Simulation summary

Compound  Case  Method  Electronic energy of the quartet relative to the doublet [eV]
gaseous RuO2F  name: fluorodioxoruthenium  PBE0-D3(BJ)//ωB97X-D3(BJ)  0.20